r²SCAN predicts that BiBa3KTe2 [No. 9] has a volume of 42 Å³/atom. r²SCAN predicts that AlPt2Sr2 [No. 14] has a theoretical E_g of 0.0 eV. r²SCAN gives Zr30In5BBi18 [No. 162] a bulk modulus K of 102 GPa. r²SCAN predicts that corundum-type Ti2O3(01-12) [No. 167] has an E_vac − E_F of 2.9 eV. Experimentally, Ti2O3 (R-3c) has a work function of 3.9 eV (single crystal, (10-12) face, UHV cleaved).